Calculated properties

Calculations on Tl(10-10)/monoclinic HfZrO4(001) [ferroelectric hafnia (100)] with r²SCAN+rVV10 with HSE06 band edges (remark: this method failed a lab check: a barrier's change between two metals on one substrate) yield an electron barrier of 1.07 eV and a hole barrier of 4.65 eV.
With r²SCAN+rVV10 with HSE06 band edges, we obtain for hexagonal Co(10-10)/LaOF(001), lattice match 3 (remark: this method failed a lab check: a barrier's change between two metals on one substrate) an electron barrier of 3.45 eV and a hole barrier of 2.95 eV.
With r²SCAN+rVV10 with HSE06 band edges, we obtain for Pt(111)/HfSe2(0001) (remark: this method failed a lab check: a barrier's change between two metals on one substrate) an electron barrier of 0.250 eV and a hole barrier of 0.749 eV.
With r²SCAN+rVV10 with HSE06 band edges, we obtain for V3Sn(100)/MgCN2(01-12) (remark: this method failed a lab check: a barrier's change between two metals on one substrate) an electron barrier of 1.75 eV and a hole barrier of 3.27 eV.